Fm-3m Al(110) on Pnma NdGaO3(001) by r²SCAN+rVV10 with HSE06 band edges (remark: this method failed a lab check: a barrier's change between two metals on one substrate; 4f levels left out) -> electron Schottky barrier 2.03 eV, hole Schottky barrier 3.64 eV
TaO2(101)/ZnAl2O4(111), fit 2 by r²SCAN+rVV10 -> shortest interfacial contact distance 1.83 angstrom